Simulation summary

Calculations on the (10-14) surface of LaLu(BO3)2 [R-3] with DFT (r2SCAN) yield a surface energy σ of 0.82 J m-2.